[HSE06] undercoordinated Ge site (one dangling bond, three bonds to Ge) occupied by P instead of Ge near the interface between a film of HfO₂ and its Ge(001) substrate, 0.6 Å into the Ge from interface 2, the lower (001) face of Ge against HfO2 (remark: one site in one model; shallow levels aren't counted; includes a wider rearrangement of the stack): stable charge across the gap of Ge = 0.00 e
[HSE06] a Ge dangling bond (backed by three O) with added Cl near the interface of nitrided GeO2 on Ge(001), 5.1 Å into the amorphous GeO2 from interface 1 (remark: one site in one model; shallow levels aren't counted; a lower structure may be missing): stable charge across the gap of Ge = 0.00 e
[HISS] interstitial O near the interface of Al2O3 on Ge(001), 0.5 Å into the Ge from interface 2, the lower (001) face of Ge against Al2O3, bonded to 3 Ge at charge 0, bonded to 1 Al + 2 Ge at charge -2 (remark: one site in one model; shallow levels aren't counted): stable charge across the gap of Ge = 0.00 e